DFT results

crystal; symmetry; case; functional; result; measured
Sc2Cu3; Cmcm; -; DFT (r2SCAN); formation energy -0.19 eV per atom; -
KGaTe2; I4/mcm; -; r2SCAN+rVV10; formation energy -0.84 eV per atom; -
PrNb2Ir2(105) surface; I4/mmm; -; DFT (r2SCAN); surface energy 1.87 J/m²; -
CdZn15Ta8N24; P1; -; r2SCANh; volume 12.7 Å³ per atom; -
Sr3Zn2Sb4; C2/m; -; r2SCAN+rVV10; formation energy -0.86 eV per atom; -
ZrSnSe4; P-3m1; -; DD-RSH-CAM with spin-orbit coupling; calculated excess of the least direct gap over the band gap by DD-RSH-CAM 0.82 eV; -
zinc-blende ZnS; F-43m; -; r2SCAN+rVV10; formation energy -0.97 eV per atom; formation enthalpy = -205.98 kJ/mol (sphalerite, 298.15 K)
Heusler Co2MnSb; Fm-3m; (210) surface; DFT (r2SCAN); work function 4.12 eV; -